compound & symmetry & system & theory & remark & ionization energy [eV] \\
\hline
Bi2Sb4SeTe8 & Cm & sheet, 2 layers & PBEsol+D3 & doubtful & 4.81 \\
Na$_{2}$AgPO$_{4}$ & I-42m & (100) surface plane, film 12.1 angstroms in thickness & PBEsol & - & 4.51 \\
Ga2AlBAs4 & Cm & (010) surface, 9.6 Å film & r2SCAN & - & 5.22 \\
Cs$_{5}$H$_{4}$Br & C2/m & (100) surface plane, film 13.2 angstroms in thickness & PBEsol & - & 3.03 \\